[r2SCAN+rVV10] BaZnBiSb (I4/mmm): nearest neighbours (Zn–Sb) = 2.76 Å, nearest neighbours (Bi–Bi) = 3.22 Å, nearest neighbours (Ba–Sb) = 3.55 Å
[r2SCAN+rVV10] C4H12Cl2CoN20 (P4nc): nearest neighbours (N–H) = 1.01 Å, nearest neighbours (N–N) = 1.28 Å, nearest neighbours (C–N) = 1.33 Å, nearest neighbours (Co–N) = 1.93 Å, nearest neighbours (H–Cl) = 2.16 Å, nearest neighbours (Co–Cl) = 2.53 Å
[r2SCAN+U] BaCaNiF6 (P-31c): nearest neighbours (Ni–F) = 2.02 Å, nearest neighbours (Ca–F) = 2.24 Å, nearest neighbours (Ba–F) = 2.61 Å
[r2SCAN+rVV10] TiPtF₆ (C2/m, no. 12): nearest neighbours (Ti–F) = 1.79 Å, nearest neighbours (Pt–F) = 1.98 Å
[r2SCAN+rVV10] Cs3BeBr5 (I4/mcm): nearest neighbours (Be–Br) = 2.20 Å, nearest neighbours (Cs–Br) = 3.55 Å
[r2SCAN] Eu3O4Br (Cmcm): nearest neighbours (Eu–O) = 2.23 Å, nearest neighbours (Eu–Br) = 3.20 Å
[r2SCAN] Ta₃Ag₂TeS₆ (Amm2, no. 38): nearest neighbours (Ta–S) = 2.45 Å, nearest neighbours (Ag–S) = 2.58 Å, nearest neighbours (Te–S) = 2.63 Å
[r2SCAN+rVV10] YbEu₂N₂ (P3̄m1, no. 164): nearest neighbours (Eu–N) = 2.41 Å, nearest neighbours (Yb–N) = 2.47 Å